First-principles data

| Crystal | Case | Theory | Remark | Result |
|---|---|---|---|---|
| pristine Ru(0001) | reaction Ru(EtCp)2 → C14H17Ru* + H* (by C-H scission; Ru(EtCp)2 = bis(ethylcyclopentadienyl)ruthenium) at a full inhibitor layer of pyridine (bound by pyridine → pyridine*; 2.5 per nm²), A = 1.57 nm² per cell | r2SCAN+rVV10 | other bonds change too; the inhibitors move aside, over an unknown barrier | reacting C-H distance at the transition state 1.37 Å; reacting H-Ru distance at the transition state 2.65 Å; reacting C-Ru distance at the transition state 2.39 Å |
| pristine W(110) | reaction Ta(NtBu)(NMe2)3 → C10H26N4Ta* + H* (by C-H scission; Ta(NtBu)(NMe2)3 = (tert-butylimido)tris(dimethylamido)tantalum) at a full inhibitor layer of butanethiol (bound by BuSH → C4H9* + S* + ½ H2; 2.7 per nm²), less one molecule per cell,, A = 1.48 nm² per cell | r2SCAN+rVV10 | an unconfirmed saddle; the inhibitors move aside, over an unknown barrier | reacting C-H distance at the transition state 1.26 Å; reacting H-W distance at the transition state 1.83 Å; reacting C-W distance at the transition state 2.51 Å |
| pristine Mo(110) | reaction SiH2(NEt2)2 → C8H21N2Si* + H* (by C-H scission; SiH2(NEt2)2 = bis(diethylamino)silane) at a full inhibitor layer of aniline (bound by aniline → C6H6N* + ½ H2; 2.6 per nm²), A = 1.54 nm² per cell | r2SCAN+rVV10 | - | reacting C-H distance at the transition state 1.68 Å; reacting H-Mo distance at the transition state 2.08 Å; reacting C-Mo distance at the transition state 2.51 Å |
| pristine Cu(111) | reaction Ru(EtCp)2 → C14H17Ru* + H* (by C-H scission; Ru(EtCp)2 = bis(ethylcyclopentadienyl)ruthenium) at a full inhibitor layer of methanesulfonic acid (bound by MeSO3H → CH3SO3* + ½ H2; 5.4 per nm²), less one molecule per cell,, A = 1.48 nm² per cell | r2SCAN+rVV10 | the inhibitors move aside, over an unknown barrier; the reference layer relaxed to a lower form | reacting C-H distance at the transition state 1.82 Å; reacting H-Cu distance at the transition state 1.72 Å; reacting C-Cu distance at the transition state 2.61 Å |